{"compound": "trigonal Sr2LaN2Cl", "space_group": "P-3m1", "method": "r2SCAN, of the electrons alone, at long wavelengths", "refractive index": 2.338, "birefringence": 0.198}
{"compound": "tetragonal tetralithium orthosilicate", "space_group": "P42/m", "method": "r2SCAN, of the electrons alone, at long wavelengths", "refractive index": 1.578, "birefringence": 0.001, "experiment": "Li4SiO4 (orthorhombic): refractive index 1.6 (at 589 nm, single value)"}
{"compound": "monoclinic copper scandium oxide", "space_group": "P2/c", "method": "r2SCAN, of the electrons alone, at long wavelengths", "refractive index": 2.320, "birefringence": 0.245}
{"compound": "orthorhombic BaTaNbO6", "space_group": "Pmc21", "method": "PBEsol, of the electrons alone, at long wavelengths", "refractive index": 2.279, "birefringence": 0.264}
{"compound": "monoclinic sodium orthoniobate", "space_group": "C2/m", "method": "r2SCAN, of the electrons alone, at long wavelengths", "refractive index": 1.789, "birefringence": 0.111}
{"compound": "rhombohedral sodium metaborate", "space_group": "R-3c", "method": "r2SCAN, of the electrons alone, at long wavelengths", "refractive index": 1.541, "birefringence": 0.109, "experiment": "refractive index 1.461 (at 589 nm, least principal value)"}
{"compound": "Ca(SCN)2", "space_group": "P-421m", "method": "r2SCAN, of the electrons alone, at long wavelengths", "refractive index": 1.839, "birefringence": 0.443}
{"compound": "LiBiS2", "space_group": "Fd-3m", "method": "HSE06, of the electrons alone, at long wavelengths", "refractive index": 2.906, "birefringence": 0.000}
{"compound": "NdTaO4", "space_group": "P21", "method": "PBEsol, of the electrons alone, at long wavelengths", "refractive index": 2.261, "birefringence": 0.051}
{"compound": "anatase-type zirconium dioxide", "space_group": "I41/amd", "method": "r2SCAN, of the electrons alone, at long wavelengths", "refractive index": 2.030, "birefringence": 0.038, "experiment": "ZrO2 (baddeleyite, P21/c): size of the birefringence 0.07 (greatest minus least index); ZrO2 (phase not stated): refractive index 2.2 (at 633 nm)"}
{"compound": "rhombohedral Cs4CaF6", "space_group": "R-3c", "method": "r2SCAN, of the electrons alone, at long wavelengths", "refractive index": 1.497, "birefringence": 0.007}
{"compound": "monoclinic Tl2Se3Cl2", "space_group": "C2", "method": "r2SCAN, of the electrons alone, at long wavelengths", "refractive index": 2.481, "birefringence": 0.331}
{"compound": "hexagonal Tb3AuSnS7", "space_group": "P63", "method": "r2SCAN, of the electrons alone, at long wavelengths", "refractive index": 2.732, "birefringence": 0.029}
{"compound": "monoclinic AgRhS2", "space_group": "P21/m", "method": "r2SCAN, of the electrons alone, at long wavelengths", "refractive index": 3.475, "birefringence": 0.134}
{"compound": "tetragonal Cu2AuNbSe4", "space_group": "P-42m", "method": "r2SCAN, of the electrons alone", "refractive index": 2.694, "birefringence": 0.045}
{"compound": "RbVB2O6", "space_group": "P21/c", "method": "r2SCAN, of the electrons alone, at long wavelengths", "refractive index": 1.579, "birefringence": 0.149}
{"compound": "chalcopyrite ZGP", "space_group": "I-42d", "method": "r2SCAN, of the electrons alone, at long wavelengths", "refractive index": 3.250, "birefringence": 0.040, "experiment": "refractive index 3.09 (chalcopyrite), size of the birefringence 0.039 (single crystal, positive uniaxial)"}
{"compound": "tetragonal CaZn(SCN)4", "space_group": "I-4", "method": "r2SCAN, of the electrons alone, at long wavelengths", "refractive index": 1.770, "birefringence": 0.416}
{"compound": "orthorhombic In(SH)S", "space_group": "Pmn21", "method": "r2SCAN, of the electrons alone, at long wavelengths", "refractive index": 2.585, "birefringence": 0.088}
{"compound": "tetragonal Ba2ZnF6", "space_group": "I4/mmm", "method": "r2SCAN, of the electrons alone, at long wavelengths", "refractive index": 1.586, "birefringence": 0.011}
{"compound": "rhombohedral Li5H4F", "space_group": "R3m", "method": "r2SCAN, of the electrons alone, at long wavelengths", "refractive index": 1.651, "birefringence": 0.020}
{"compound": "rhombohedral CuAs2Cl", "space_group": "R3m", "method": "r2SCAN, of the electrons alone, at long wavelengths", "refractive index": 2.871, "birefringence": 0.586}
{"compound": "orthorhombic actinium trifluoride", "space_group": "Pmmn", "method": "PBEsol, of the electrons alone, at long wavelengths", "refractive index": 1.746, "birefringence": 0.022}
{"compound": "Ba3Lu2O5Te", "space_group": "P4/mmm", "method": "r2SCAN, of the electrons alone, at long wavelengths", "refractive index": 2.160, "birefringence": 0.021}